Within r2SCAN+rVV10//rev-vdW-DF2, the elementary step CH3C(N)CHO* + * → CH3C(N)CO* + H* on Cu(111) (remark: not checked against measurements) is found to have a reaction energy (each species adsorbed separately) of 0.57 eV. the MoO2F2 + Al → MoO2F + AlF reaction with all species adsorbed on Mo(110) was studied in r2SCAN+rVV10//rev-vdW-DF2 (remark: this method puts whole depositions too far uphill), where its reaction energy (each species adsorbed separately) equals -0.98 eV. Within r2SCAN+rVV10, the etch step (*Si)3Si• + Br2(g) → (*Si)3SiBr + Br(g) (the dangling bond taking Br from Br2) on H-covered Si(111) with one adatom bound to each topmost Si (periodic slab with a lateral area of 1.15 nm²) (remark: not checked against measurements; without the halogen atom's spin-orbit coupling) is found to have a reaction energy (from the separated reactants to the separated products) of -1.51 eV and a reaction energy (from the separated reactants to the adsorbed products, before desorption) of -1.97 eV. Within optB88-vdW//rev-vdW-DF2, the elementary step CH3CNHCH3* + * → CH3CNHCH2* + H* on Ru(0001) (remark: not checked against measurements) is found to have a reaction energy (each species adsorbed separately) of 0.05 eV. The reaction [C5H14NSi]* + HfCp2Me2 → Me* + [C5H14NSi]Hf(C5H5)2Me* (HfCp2Me2 = bis(cyclopentadienyl)dimethylhafnium) at a full inhibitor layer of (dimethylamino)trimethylsilane (bound by SiMe3(NMe2) → SiC5H14N* + ½ H2; 2.0 per nm²) on bare W(110) slab (lateral cell area: 1.48 nm²) was studied in optB88-vdW//r2SCAN+rVV10 (remark: not checked against measurements; other bonds change too), where its reaction energy (from the separated reactants to the adsorbed products) equals -0.07 eV. Within RPBE//r2SCAN+rVV10, the reaction O-Hf(NEtMe)3* + NH3 → O-Hf(NH2)(NEtMe)2* + HNEtMe (co-reactant's ligand exchange; following O-H* + Hf(NEtMe)4 → O-Hf(NEtMe)3* + HNEtMe; the grafted Hf is bonded to one O and one OH of the surface) on α-cristobalite SiO2(101) with 4.9 single Si-OH groups per nm² (1.63 nm² slab cell) (remark: not checked against measurements; other bonds change too) is found to have a reaction energy (from the separated reactants to the separated products) of -1.96 eV and a reaction energy (from the separated reactants to the adsorbed products, before desorption) of 0.13 eV. The reaction Mo(PhEt)2 → C16H19Mo* + H* (by C-H scission, on the surface's metal atoms; Mo(PhEt)2 = bis(ethylbenzene)molybdenum) at a full inhibitor layer of pyridine (bound by pyridine → C5H4N* + ½ H2; 4.5 per nm²), less one molecule per cell, on clean TiN(100) surface (lateral cell area: 1.78 nm²) was studied in rev-vdW-DF2//r2SCAN+rVV10 (remark: not checked against measurements; a structure isn't fully relaxed; other bonds change too), where its reaction energy (from the separated reactants to the adsorbed products) equals 0.20 eV. Within rev-vdW-DF2, MoOBr(ads) → MoBr(ads) + O(ads) on Si-terminated tetragonal MoSi2(112) (remark: this method puts whole depositions too far uphill) is found to have a reaction energy (each species adsorbed separately) of -0.05 eV.